LiYS2(10-14) [R-3m, rhombohedral] by r2SCAN meta-GGA → surface energy σ 0.5 J/m^2
Th2H(NH2)N2(11-2) [Cm, monoclinic] by r2SCAN+rVV10 (remark: perhaps lowered by a distortion) → surface energy σ 0.6 J/m^2